* Heusler Pd₂TiSn(111) surface (No. 225): r²SCAN+rVV10 surface formation energy 1.66 J m-2
* PtAl₁₂(171) surface (No. 65): r2SCAN meta-GGA surface formation energy 0.99 J m-2
* Ba₃GeO(110) surface (No. 221): DFT (PBE) surface formation energy 0.32 J m-2
* LaNiAl(213̄0) surface (No. 189), spin-restricted: r2SCAN meta-GGA surface formation energy 1.17 J m-2
* CsFe₂P₂(001) surface (No. 139): DFT (PBE) surface formation energy 0.26 J m-2
* Be₄P₆N₁₂S(111̄) surface (No. 8): r2SCAN meta-GGA (remark: may be polar) surface formation energy 1.22 J m-2
* Th₅Sn₃(0001) surface (No. 193): DFT (PBE) surface formation energy 1.10 J m-2
* A15 Mo3Al (Pm-3n), (210) surface: r2SCAN meta-GGA surface formation energy 3.05 J m-2